Relaxed structures from a DFT study of Mg on Si's site next to interstitial F in SiC (P63mc)

They can include metastable forms and reference structures, such as a clean host or a free molecule. Learned potentials proposed many of the starting structures, and made any amorphous part.

A periodic cell (C200FMgSi199, net moment 1 μB), relaxed in HSEsol:
401
Lattice="15.3109 0 0 -7.6554 13.2596 0 0 0 20.0429" pbc="T T T"
Si 1.528 2.652 0.003
Si 4.593 2.653 0.004
Si 7.658 2.652 0.003
Si 10.72 2.653 0
Si 13.777 2.653 0
Si -3.062 5.305 0
Si -0.003 5.306 0.002
Si 3.062 5.306 0.001
Si 6.124 5.306 0.001
Si 9.189 5.306 0.002
Si -4.593 7.955 0
Si -1.531 7.955 0
Si -3.062 10.603 0.004
Si 0.001 10.604 -0.001
Si 9.185 10.604 -0.001
Si -4.595 13.257 0.004
Si -1.53 13.257 0.004
C 3.06 0 1.881
C 6.126 0 1.881
C 9.19 -0.001 1.872
C 12.248 0.001 1.876
C 15.307 -0.001 1.872
C 1.529 2.652 1.88
C 4.593 2.654 1.879
C 7.657 2.652 1.88
C 10.72 2.654 1.876
C 13.777 2.654 1.876
C -3.062 5.305 1.879
C -0.002 5.307 1.878
C 3.062 5.307 1.878
C 6.124 5.307 1.878
C 9.188 5.307 1.878
C -4.593 7.957 1.879
C -1.531 7.957 1.879
C 1.529 7.958 1.874
C 4.593 7.96 1.87
C 7.657 7.958 1.874
C -3.062 10.605 1.88
C 0.001 10.606 1.876
C 3.062 10.608 1.875
C 6.124 10.608 1.875
C 9.185 10.606 1.876
Si -0.006 1.766 2.497
Si 3.063 1.771 2.503
Si 6.123 1.771 2.503
Si 9.192 1.766 2.497
Si 12.248 1.768 2.504
Si -1.532 4.421 2.506
Si 1.528 4.423 2.501
Si 4.593 4.421 2.504
Si 7.658 4.423 2.501
Si 10.718 4.421 2.506
Si -3.062 7.073 2.506
Si 0 7.074 2.505
Si 3.062 7.079 2.496
Si 6.124 7.079 2.496
Si 9.186 7.074 2.505
Si -4.594 9.724 2.505
Si -1.53 9.724 2.505
Si 1.532 9.725 2.502
Si 4.593 9.726 2.501
Si 7.654 9.725 2.502
Si -6.131 12.374 2.496
Si -3.062 12.373 2.5
Si 0.006 12.374 2.496
Si 3.064 12.375 2.502
Si 6.122 12.375 2.502
C -0.01 1.764 4.375
C 3.063 1.772 4.389
C 6.123 1.772 4.389
C 9.196 1.764 4.375
C 12.248 1.768 4.387
C -1.532 4.421 4.39
C 1.528 4.424 4.381
C 4.593 4.424 4.389
C 7.658 4.424 4.381
C 10.718 4.421 4.39
C -3.062 7.074 4.392
C 0 7.074 4.39
C 3.062 7.085 4.374
C 6.124 7.085 4.374
C 9.186 7.074 4.39
C -4.594 9.726 4.39
C -1.531 9.726 4.39
C 1.532 9.727 4.385
C 4.593 9.729 4.385
C 7.654 9.727 4.385
C -6.135 12.372 4.375
C -3.062 12.375 4.381
C 0.011 12.372 4.375
C 3.065 12.376 4.386
C 6.121 12.376 4.386
Si 9.192 0 5.003
Si 12.248 0.001 5.007
Si 15.305 0 5.003
Si 1.516 2.65 4.984
Si 7.67 2.65 4.984
Si 4.593 2.659 5.02
Si 10.72 2.652 5.007
Si 13.777 2.652 5.007
Si -3.062 5.305 5.011
Si -0.001 5.306 5.011
Si 3.059 5.321 4.985
Si 6.127 5.321 4.985
Si 9.187 5.306 5.011
Si -4.594 7.957 5.011
Si -1.531 7.957 5.011
Si 1.531 7.961 5.005
Si 4.593 7.963 5.002
Si 7.655 7.961 5.005
Si -3.062 10.609 5.007
Si 0.003 10.608 5.004
Si 3.063 10.61 5.007
Si 6.123 10.61 5.007
Si 9.183 10.608 5.004
Si -4.607 13.254 4.976
Si -1.518 13.254 4.976
C 1.495 2.643 6.846
C 7.691 2.643 6.846
C 3.055 5.341 6.845
C 6.131 5.341 6.845
C -4.622 13.244 6.843
C -1.503 13.244 6.843
C 9.191 0 6.883
C 12.248 0.001 6.887
C 15.306 0 6.883
C 4.593 2.668 6.931
C 10.724 2.652 6.885
C 13.773 2.652 6.885
C -3.062 5.306 6.89
C -0.001 5.306 6.891
C 9.187 5.306 6.891
C -4.593 7.959 6.89
C -1.531 7.959 6.89
C 1.529 7.966 6.883
C 4.593 7.964 6.881
C 7.657 7.966 6.883
C -3.062 10.612 6.89
C 0.004 10.609 6.884
C 3.063 10.611 6.886
C 6.123 10.611 6.886
C 9.182 10.609 6.884
Si 4.593 0.81 7.398
Si 1.523 0.889 7.5
Si 7.663 0.889 7.5
Si 10.721 0.886 7.514
Si 13.776 0.886 7.514
Si -0.015 3.536 7.521
Si 9.201 3.536 7.521
Si 12.248 3.537 7.517
Si 2.957 3.597 7.466
Si 6.229 3.597 7.466
Si -1.532 6.191 7.518
Si 1.526 6.204 7.517
Si 4.593 6.193 7.5
Si 7.66 6.204 7.517
Si 10.718 6.191 7.518
Si -3.062 8.842 7.517
Si 0.001 8.844 7.514
Si 3.062 8.844 7.513
Si 6.124 8.844 7.513
Si 9.185 8.844 7.514
Si -4.602 11.486 7.51
Si -1.523 11.486 7.51
Si 1.534 11.494 7.513
Si 4.593 11.494 7.514
Si 7.652 11.494 7.513
C 4.593 0.53 9.229
Mg 4.593 2.711 9.217
C 2.83 3.667 9.277
C 6.356 3.667 9.277
C 1.527 0.891 9.391
C 7.658 0.891 9.391
C 10.722 0.885 9.401
C 13.775 0.885 9.401
C -0.044 3.531 9.409
C 9.23 3.531 9.409
C 12.248 3.539 9.402
C -1.534 6.193 9.403
C 1.512 6.232 9.401
C 4.593 6.189 9.386
C 7.674 6.232 9.401
C 10.72 6.193 9.403
C -3.062 8.842 9.403
C -0.004 8.848 9.399
C 3.062 8.847 9.399
C 6.124 8.847 9.399
C 9.19 8.848 9.399
C -4.611 11.469 9.401
C -1.514 11.469 9.401
C 1.535 11.495 9.401
C 4.593 11.494 9.4
C 7.651 11.495 9.401
Si 9.19 0.005 10.018
Si 12.248 -0.001 10.02
Si 15.306 0.005 10.018
Si 1.515 2.675 10.004
Si 7.671 2.675 10.004
Si 10.733 2.654 10.023
Si 13.763 2.654 10.023
Si -3.062 5.306 10.019
Si -0.001 5.306 10.015
Si 3.038 5.313 9.991
Si 6.148 5.313 9.991
Si 9.187 5.306 10.015
Si -4.594 7.959 10.019
Si -1.531 7.959 10.019
Si 1.525 7.973 10.02
Si 4.593 7.953 10.011
Si 7.661 7.973 10.02
Si -3.062 10.608 10.02
Si 0.013 10.602 10.023
Si 3.065 10.61 10.019
Si 6.121 10.61 10.019
Si 9.173 10.602 10.023
Si -4.63 13.234 10.027
Si -1.494 13.234 10.027
F 4.594 2.181 10.914
C 0.001 0.002 11.902
C 3.063 0.014 11.916
C 6.123 0.014 11.916
C 9.185 0.002 11.902
C 12.248 0.001 11.901
C 1.538 2.651 11.908
C 7.648 2.651 11.908
C 10.722 2.652 11.905
C 13.775 2.652 11.905
C -3.062 5.305 11.901
C 0.001 5.304 11.9
C 3.06 5.302 11.889
C 6.126 5.302 11.889
C 9.185 5.304 11.9
C -4.594 7.959 11.9
C -1.531 7.959 11.9
C 1.53 7.961 11.902
C 4.593 7.955 11.895
C 7.656 7.961 11.902
C -6.126 10.609 11.903
C -3.062 10.616 11.903
C 0.002 10.609 11.903
C 3.062 10.609 11.9
C 6.124 10.609 11.9
C 4.593 2.615 12.275
Si -0.005 1.772 12.528
Si 9.191 1.772 12.528
Si 12.248 1.768 12.532
Si -1.531 4.421 12.526
Si 1.532 4.42 12.53
Si 7.654 4.42 12.53
Si 10.717 4.421 12.526
Si -3.062 7.073 12.525
Si 0 7.072 12.525
Si 3.06 7.072 12.519
Si 6.126 7.072 12.519
Si 9.186 7.072 12.525
Si -4.594 9.725 12.528
Si -1.531 9.725 12.528
Si 1.533 9.725 12.53
Si 4.593 9.723 12.524
Si 7.653 9.725 12.53
Si -6.129 12.372 12.534
Si -3.062 12.381 12.542
Si 0.004 12.372 12.534
Si 3.063 12.376 12.527
Si 6.123 12.376 12.527
Si 4.593 4.469 12.554
Si 2.988 1.739 12.664
Si 6.198 1.738 12.665
C -0.004 1.767 14.418
C 9.19 1.768 14.418
C 12.248 1.766 14.417
C -1.532 4.42 14.413
C 1.531 4.415 14.421
C 4.593 4.414 14.436
C 7.655 4.415 14.421
C 10.718 4.42 14.413
C -3.062 7.072 14.412
C 0 7.071 14.412
C 3.062 7.066 14.409
C 6.124 7.066 14.409
C 9.186 7.071 14.412
C -4.593 9.724 14.414
C -1.531 9.724 14.414
C 1.533 9.721 14.415
C 4.593 9.721 14.411
C 7.653 9.721 14.415
C -6.127 12.371 14.42
C -3.062 12.38 14.43
C 0.002 12.371 14.42
C 3.062 12.374 14.413
C 6.124 12.374 14.413
C 3.031 1.75 14.51
C 6.155 1.75 14.51
Si 9.189 -0.001 15.036
Si 12.248 -0.001 15.033
Si 15.307 -0.001 15.036
Si 10.721 2.653 15.034
Si 13.776 2.653 15.034
Si -3.062 5.304 15.031
Si -0.002 5.304 15.033
Si 3.058 5.302 15.042
Si 6.128 5.302 15.042
Si 9.188 5.304 15.033
Si -4.593 7.955 15.031
Si -1.532 7.955 15.031
Si 1.532 7.952 15.03
Si 4.593 7.952 15.028
Si 7.654 7.952 15.03
Si -3.062 10.605 15.037
Si 0.002 10.602 15.035
Si 3.063 10.606 15.031
Si 6.123 10.606 15.031
Si 9.184 10.602 15.035
Si 4.593 2.642 15.074
Si 1.509 2.655 15.071
Si 7.677 2.655 15.071
Si -4.602 13.24 15.072
Si -1.523 13.24 15.073
C -0.001 -0.001 16.915
C 9.187 -0.001 16.915
C 12.248 -0.001 16.911
C -1.532 2.653 16.914
C 1.521 2.655 16.939
C 4.593 2.65 16.94
C 7.665 2.655 16.939
C 10.718 2.653 16.914
C -3.062 5.304 16.911
C -0.002 5.304 16.914
C 3.061 5.302 16.919
C 6.125 5.302 16.919
C 9.188 5.304 16.914
C -4.593 7.955 16.911
C -1.532 7.955 16.911
C 1.531 7.953 16.91
C 4.593 7.953 16.909
C 7.655 7.953 16.91
C -3.062 10.604 16.917
C 0 10.605 16.914
C 3.063 10.606 16.91
C 6.123 10.606 16.91
C 9.186 10.605 16.914
C -4.595 13.248 16.94
C -1.53 13.248 16.94
Si 10.719 0.884 17.539
Si 13.778 0.884 17.539
Si 12.248 3.537 17.539
Si -1.532 6.188 17.538
Si 1.529 6.187 17.541
Si 4.593 6.187 17.54
Si 7.657 6.187 17.541
Si 10.718 6.188 17.538
Si -3.062 8.836 17.539
Si 0 8.837 17.537
Si 3.062 8.838 17.535
Si 6.124 8.838 17.535
Si 9.186 8.837 17.537
Si 1.532 11.489 17.538
Si 4.593 11.491 17.537
Si 7.654 11.489 17.538
Si 1.527 0.882 17.551
Si 4.593 0.877 17.557
Si 7.659 0.882 17.551
Si -0.008 3.54 17.551
Si 3.058 3.537 17.553
Si 6.128 3.537 17.553
Si 9.194 3.54 17.551
Si -4.594 11.482 17.552
Si -1.531 11.482 17.552
C 1.529 0.883 19.431
C 4.593 0.882 19.435
C 7.657 0.883 19.431
C 10.718 0.885 19.422
C 13.779 0.885 19.422
C -0.004 3.538 19.431
C 3.061 3.537 19.433
C 6.126 3.537 19.433
C 9.19 3.538 19.431
C 12.248 3.538 19.422
C -1.532 6.189 19.423
C 1.53 6.188 19.425
C 4.593 6.188 19.424
C 7.656 6.188 19.425
C 10.718 6.189 19.423
C -3.062 8.838 19.424
C -0.001 8.838 19.421
C 3.061 8.84 19.419
C 6.125 8.84 19.419
C 9.187 8.838 19.421
C -4.593 11.487 19.432
C -1.531 11.487 19.432
C 1.531 11.49 19.422
C 4.593 11.492 19.421
C 7.655 11.49 19.422
Si 12.248 0 20.04
Si 1.53 7.956 20.04
Si 4.593 7.957 20.037
Si 7.656 7.956 20.04
Si 3.062 10.607 20.039
Si 6.124 10.607 20.039
Si 1.534 13.258 20.04
Si 7.652 13.258 20.04

A periodic cell (C200FMgSi199, charge -1), relaxed in HSEsol:
401
Lattice="15.3109 0 0 -7.6554 13.2596 0 0 0 20.0429" pbc="T T T"
Si -1.533 2.653 -0.001
Si 1.529 2.652 0.003
Si 4.593 2.652 0.004
Si 7.659 2.652 0.004
Si 10.721 2.653 0.001
Si -3.062 5.305 0.001
Si -0.003 5.305 0.002
Si 3.061 5.306 0.003
Si 6.125 5.306 0.003
Si 9.19 5.307 0.004
Si -4.593 7.956 0
Si -1.532 7.955 0.001
Si 1.529 7.957 -0.001
Si -3.063 10.603 0.004
Si 0.001 10.604 0.001
Si -4.595 13.258 0.003
Si -1.53 13.257 0.004
C 3.059 -0.001 1.878
C 6.125 -0.001 1.879
C 12.248 0 1.875
C 15.306 -0.001 1.87
C 1.528 2.652 1.878
C 4.592 2.653 1.877
C 7.657 2.652 1.879
C 10.72 2.653 1.876
C 13.777 2.653 1.875
C -3.063 5.305 1.879
C -0.003 5.306 1.878
C 3.061 5.306 1.878
C 6.124 5.307 1.878
C 9.189 5.306 1.879
C -4.594 7.956 1.879
C -1.532 7.956 1.879
C 1.529 7.958 1.875
C 4.592 7.96 1.87
C 7.657 7.958 1.873
C -3.063 10.605 1.879
C 0 10.605 1.876
C 3.062 10.608 1.875
C 6.124 10.608 1.874
C 9.185 10.605 1.873
C 1.535 13.258 1.871
Si -0.005 1.766 2.498
Si 3.062 1.77 2.505
Si 6.122 1.769 2.505
Si 9.191 1.765 2.498
Si 12.248 1.768 2.505
Si -1.532 4.42 2.507
Si 1.528 4.422 2.502
Si 4.592 4.419 2.505
Si 7.657 4.422 2.502
Si 10.717 4.42 2.508
Si -3.063 7.072 2.508
Si -0.001 7.073 2.507
Si 3.062 7.077 2.498
Si 6.124 7.079 2.496
Si 9.186 7.073 2.508
Si -4.595 9.724 2.508
Si -1.532 9.724 2.508
Si 1.531 9.724 2.505
Si 4.592 9.726 2.502
Si 7.654 9.725 2.503
Si -6.131 12.373 2.496
Si -3.063 12.373 2.502
Si 0.005 12.373 2.498
Si 3.063 12.375 2.503
Si 6.122 12.375 2.502
C -0.01 1.763 4.375
C 3.06 1.77 4.385
C 6.122 1.77 4.385
C 9.196 1.762 4.372
C 12.247 1.767 4.387
C -1.533 4.42 4.391
C 1.527 4.422 4.381
C 4.591 4.421 4.385
C 7.656 4.423 4.379
C 10.716 4.42 4.391
C -3.064 7.073 4.392
C -0.001 7.073 4.391
C 3.061 7.083 4.375
C 6.123 7.086 4.371
C 9.185 7.073 4.391
C -4.595 9.725 4.391
C -1.532 9.725 4.391
C 1.531 9.725 4.387
C 4.592 9.728 4.385
C 7.653 9.725 4.385
C -6.137 12.37 4.371
C -3.064 12.374 4.379
C 0.01 12.37 4.372
C 3.064 12.375 4.386
C 6.12 12.375 4.385
Si 9.189 -0.001 5.005
Si 12.247 0 5.009
Si 1.518 2.648 4.989
Si 7.667 2.646 4.984
Si 4.591 2.654 5.03
Si 10.717 2.651 5.009
Si 13.777 2.651 5.009
Si 0 5.304 5.013
Si 3.06 5.317 4.989
Si 6.123 5.321 4.983
Si 9.183 5.304 5.014
Si 12.247 5.304 5.014
Si -4.596 7.957 5.014
Si -1.532 7.957 5.014
Si 1.531 7.959 5.009
Si 4.592 7.961 5.004
Si 7.653 7.959 5.008
Si -3.064 10.611 5.014
Si 0.001 10.609 5.009
Si 3.061 10.609 5.009
Si 6.122 10.609 5.008
Si 9.182 10.608 5.008
Si -4.608 13.253 4.983
Si -1.52 13.253 4.984
Si 7.65 13.258 5.004
C 1.498 2.643 6.847
C 7.687 2.639 6.838
C 3.053 5.337 6.847
C 6.126 5.343 6.836
C -4.627 13.239 6.836
C -1.504 13.239 6.838
C 9.189 -0.001 6.883
C 12.246 0 6.887
C 4.59 2.654 6.916
C 10.72 2.651 6.886
C 13.772 2.651 6.885
C -0.002 5.305 6.892
C 9.183 5.304 6.893
C 12.246 5.305 6.891
C -4.595 7.957 6.891
C -1.533 7.958 6.891
C 1.528 7.963 6.885
C 4.591 7.963 6.882
C 7.654 7.963 6.884
C -3.064 10.611 6.893
C 0.002 10.606 6.886
C 3.061 10.61 6.887
C 6.121 10.61 6.886
C 9.18 10.605 6.884
C 7.648 13.258 6.882
Si 4.59 0.78 7.453
Si 1.528 0.885 7.5
Si 7.652 0.886 7.501
Si 10.716 0.884 7.515
Si 13.776 0.884 7.514
Si -0.011 3.533 7.521
Si 9.189 3.532 7.523
Si 12.246 3.534 7.517
Si 2.975 3.586 7.471
Si 6.213 3.591 7.454
Si -1.533 6.189 7.52
Si 1.528 6.199 7.521
Si 4.591 6.19 7.5
Si 7.652 6.197 7.52
Si 10.714 6.188 7.52
Si -3.064 8.843 7.52
Si 0 8.843 7.517
Si 3.06 8.843 7.514
Si 6.122 8.842 7.514
Si 9.182 8.843 7.516
Si -4.603 11.49 7.52
Si -1.526 11.492 7.523
Si 1.53 11.493 7.515
Si 4.591 11.493 7.514
Si 7.652 11.492 7.514
C 4.587 0.599 9.238
Mg 4.589 2.655 9.231
C 6.367 3.684 9.239
C 2.844 3.662 9.286
C 1.528 0.884 9.386
C 7.65 0.887 9.389
C 10.718 0.882 9.402
C 13.774 0.882 9.4
C -0.042 3.529 9.407
C 9.226 3.528 9.411
C 12.247 3.536 9.402
C -1.535 6.19 9.404
C 1.516 6.228 9.406
C 4.591 6.191 9.386
C 7.67 6.234 9.406
C 10.718 6.189 9.404
C -3.064 8.839 9.404
C -0.001 8.841 9.402
C 3.061 8.846 9.4
C 6.122 8.846 9.4
C 9.184 8.841 9.401
C -4.626 11.456 9.406
C -1.504 11.461 9.411
C 1.533 11.493 9.402
C 4.591 11.493 9.4
C 7.649 11.491 9.4
Si 0.003 0.004 10.011
Si 9.176 0.006 10.014
Si 12.246 -0.001 10.018
Si 1.523 2.669 9.993
Si 7.654 2.674 9.992
Si 10.729 2.651 10.021
Si 13.765 2.651 10.019
Si 0.002 5.303 10.013
Si 3.043 5.303 9.993
Si 6.144 5.302 9.981
Si 9.18 5.303 10.014
Si 12.247 5.303 10.018
Si -1.532 7.958 10.018
Si 1.524 7.969 10.019
Si 4.592 7.951 10.011
Si 7.66 7.971 10.019
Si 10.715 7.958 10.017
Si -3.064 10.614 10.014
Si 0.006 10.598 10.021
Si 3.062 10.611 10.018
Si 6.121 10.61 10.017
Si 9.176 10.597 10.019
Si -4.581 13.243 9.981
Si -1.551 13.25 9.992
F 4.925 2.453 10.959
C 0 0.002 11.897
C 3.068 0.009 11.893
C 6.118 0.017 11.912
C 9.182 0.003 11.902
C 12.247 0 11.901
C 7.638 2.649 11.912
C 1.534 2.652 11.899
C 10.719 2.651 11.905
C 13.774 2.651 11.903
C -3.064 5.304 11.901
C 0.002 5.303 11.901
C 3.064 5.302 11.899
C 6.12 5.295 11.893
C 9.181 5.302 11.902
C -4.595 7.957 11.9
C -1.532 7.957 11.901
C 1.529 7.961 11.903
C 4.592 7.955 11.897
C 7.654 7.96 11.903
C -3.063 10.614 11.902
C 0.002 10.607 11.905
C 3.061 10.609 11.901
C 6.123 10.609 11.9
C 9.182 10.607 11.903
C 4.607 2.644 12.314
Si -0.002 1.771 12.521
Si 9.183 1.774 12.525
Si 12.247 1.767 12.529
Si -1.531 4.42 12.523
Si 1.534 4.418 12.526
Si 7.649 4.415 12.531
Si 10.714 4.42 12.524
Si -3.063 7.073 12.523
Si 0 7.072 12.523
Si 3.058 7.072 12.521
Si 6.125 7.068 12.518
Si 9.184 7.071 12.523
Si -4.594 9.727 12.523
Si -1.533 9.726 12.524
Si 1.531 9.726 12.529
Si 4.593 9.723 12.522
Si 7.653 9.725 12.528
Si -6.12 12.377 12.518
Si -3.061 12.384 12.531
Si -0.006 12.376 12.525
Si 3.059 12.377 12.523
Si 6.125 12.377 12.522
Si 3.005 1.738 12.608
Si 4.591 4.484 12.606
Si 6.194 1.728 12.69
C 0.001 1.769 14.413
C 9.193 1.768 14.419
C 12.251 1.767 14.416
C -1.531 4.42 14.412
C 1.534 4.418 14.421
C 7.654 4.415 14.427
C 10.718 4.42 14.413
C -3.062 7.072 14.411
C 0 7.071 14.412
C 3.062 7.07 14.413
C 6.126 7.07 14.412
C 9.187 7.071 14.413
C -4.593 9.724 14.413
C -1.531 9.723 14.414
C 1.533 9.722 14.416
C 4.594 9.722 14.411
C 7.655 9.724 14.415
C -6.122 12.375 14.412
C -3.059 12.379 14.427
C 0.003 12.37 14.419
C 3.063 12.375 14.412
C 6.126 12.376 14.411
C 6.165 1.744 14.533
C 3.049 1.76 14.476
C 4.594 4.435 14.475
Si 0.002 0 15.028
Si 9.189 -0.001 15.032
Si 12.25 -0.001 15.029
Si -1.53 2.652 15.03
Si 10.722 2.652 15.032
Si -3.062 5.304 15.029
Si 0 5.304 15.031
Si 9.187 5.304 15.033
Si -4.593 7.956 15.028
Si -1.531 7.955 15.029
Si 1.531 7.955 15.03
Si 4.594 7.954 15.028
Si 7.656 7.956 15.029
Si -6.124 10.607 15.029
Si -3.062 10.607 15.033
Si 0.002 10.603 15.032
Si 3.064 10.607 15.029
Si 6.124 10.608 15.029
Si 4.601 2.647 15.075
Si 1.521 2.655 15.055
Si 7.682 2.655 15.077
Si 3.055 5.31 15.055
Si 6.133 5.311 15.055
Si -4.595 13.248 15.056
Si -1.52 13.235 15.077
C 0.001 0 16.91
C 9.188 -0.001 16.914
C 12.249 -0.001 16.91
C -1.53 2.653 16.911
C 1.526 2.655 16.929
C 4.594 2.651 16.943
C 7.669 2.657 16.945
C 10.72 2.653 16.914
C -3.061 5.304 16.91
C -0.001 5.304 16.914
C 3.057 5.307 16.929
C 6.13 5.307 16.93
C 9.19 5.305 16.916
C -4.592 7.955 16.91
C -1.531 7.955 16.91
C 1.531 7.954 16.911
C 4.594 7.955 16.91
C 7.656 7.955 16.911
C -6.123 10.607 16.911
C -3.062 10.604 16.916
C 0 10.605 16.914
C 3.063 10.607 16.91
C 6.124 10.608 16.909
C -1.529 13.245 16.945
C -4.593 13.253 16.93
Si 1.53 0.883 17.545
Si 10.72 0.885 17.537
Si 13.78 0.884 17.535
Si -0.004 3.539 17.545
Si 12.251 3.537 17.537
Si -1.532 6.188 17.538
Si 1.527 6.19 17.545
Si 4.594 6.189 17.544
Si 7.661 6.19 17.545
Si 10.72 6.189 17.538
Si -3.062 8.837 17.538
Si 0 8.838 17.537
Si 3.062 8.839 17.535
Si 6.125 8.84 17.535
Si 9.187 8.839 17.535
Si -4.593 11.486 17.545
Si 1.532 11.49 17.537
Si 4.594 11.491 17.536
Si 7.656 11.491 17.535
Si 4.594 0.878 17.556
Si 7.66 0.882 17.551
Si 3.059 3.538 17.553
Si 6.13 3.538 17.555
Si 9.196 3.541 17.553
Si -1.53 11.481 17.553
C 1.53 0.884 19.426
C 4.593 0.882 19.434
C 7.657 0.883 19.431
C 10.719 0.885 19.421
C 13.779 0.885 19.42
C -0.002 3.538 19.427
C 3.06 3.537 19.432
C 6.126 3.537 19.434
C 9.192 3.539 19.433
C 12.25 3.538 19.421
C -1.532 6.188 19.423
C 1.528 6.189 19.427
C 4.593 6.189 19.426
C 7.658 6.189 19.428
C 10.719 6.189 19.423
C -3.062 8.838 19.423
C -0.001 8.838 19.421
C 3.061 8.84 19.42
C 6.125 8.84 19.419
C 9.188 8.839 19.42
C -4.593 11.488 19.428
C -1.531 11.486 19.433
C 1.531 11.49 19.421
C 4.593 11.492 19.42
C 7.656 11.491 19.419
Si 12.249 0 20.04
Si 15.309 -0.001 20.039
Si 4.593 7.958 20.039
Si 7.657 7.957 20.041
Si 3.062 10.607 20.04
Si 6.124 10.608 20.039
Si 9.186 10.605 20.041
Si 1.534 13.258 20.041
